r²SCAN+rVV10 predicts that orthorhombic RhTaS₄ (Pmn2₁, #31) has a G of 24.4 GPa, a Young's modulus of 62.2 GPa, a Poisson's ratio σ of 0.28, a crystallographic density Dx of 5.91 g/cc, a bulk modulus of 34.4 GPa and an A^U of 8.5.

r2SCAN predicts that triclinic Rb₂BiCl₅O₂₀ (P1̄, #2) has a G of 7.1 GPa, a Young's modulus of 18.5 GPa, a Poisson's ratio σ of 0.30, a crystallographic density Dx of 3.35 g/cc, a bulk modulus of 14.8 GPa and an A^U of 0.83.

r²SCAN+rVV10 predicts that La6GeTe5 (C2/m) has a G of 30.4 GPa, a Young's modulus of 77.8 GPa, a Poisson's ratio σ of 0.28, a crystallographic density Dx of 6.41 g/cc, a bulk modulus of 59.2 GPa and an A^U of 2.6.

r2SCAN gives orthorhombic BeZnSe₂ (Pmn2₁, #31) a G of 39.6 GPa, a Young's modulus of 100 GPa, a Poisson's ratio σ of 0.27, a crystallographic density Dx of 4.85 g/cc, a bulk modulus of 71.0 GPa and an A^U of 0.19.

r²SCAN+U predicts that triclinic V₄O₇F₅ (P1, #1) has a G of 39.5 GPa, a Young's modulus of 78.0 GPa, a Poisson's ratio σ of -0.01, a crystallographic density Dx of 3.45 g/cc, a bulk modulus of 17.0 GPa and an A^U of 3.1.

r2SCAN gives cubic Al₄La₁₇Ge₉N₃₃ (F4̄3m, #216) a G of 57.7 GPa, a Young's modulus of 152 GPa, a Poisson's ratio σ of 0.31, a crystallographic density Dx of 6.20 g/cc, a bulk modulus of 136 GPa and an A^U of 0.00.

r2SCAN gives Mg3WO6 (R-3) a G of 73.0 GPa, a Young's modulus of 188 GPa, a Poisson's ratio σ of 0.29, a crystallographic density Dx of 5.38 g/cc, a bulk modulus of 146 GPa and an A^U of 0.58.

r²SCAN+U predicts that NiPtO4 (Cmmm) has a G of 73.3 GPa, a Young's modulus of 194 GPa, a Poisson's ratio σ of 0.32, a crystallographic density Dx of 8.43 g/cc, a bulk modulus of 174 GPa and an A^U of 4.6.

r2SCAN predicts that tetragonal CoMnTi₄ (P4/mmm, #123) has a G of 62.1 GPa, a Young's modulus of 157 GPa, a Poisson's ratio σ of 0.26, a crystallographic density Dx of 5.50 g/cc, a bulk modulus of 109 GPa and an A^U of 0.84.

r2SCAN gives orthorhombic ZnCo₂HfY (Imm2, #44) a G of 44.6 GPa, a Young's modulus of 119 GPa, a Poisson's ratio σ of 0.33, a crystallographic density Dx of 8.94 g/cc, a bulk modulus of 116 GPa and an A^U of 0.55.

Experimentally, Ba(ClO4)2·3H2O (P63/m) has a density of 2.87 g/cm³. r2SCAN gives hexagonal Ba(ClO₄)₂·3H₂O (P6₃/m, #176) a G of 10.3 GPa, a Young's modulus of 27.6 GPa, a Poisson's ratio σ of 0.33, a crystallographic density Dx of 2.94 g/cc, a bulk modulus of 27.5 GPa and an A^U of 1.7.

r2SCAN predicts that BaZn2Ga2 (P4/nmm) has a G of 34.2 GPa, a Young's modulus of 84.3 GPa, a Poisson's ratio σ of 0.23, a crystallographic density Dx of 6.17 g/cc, a bulk modulus of 52.6 GPa and an A^U of 0.50.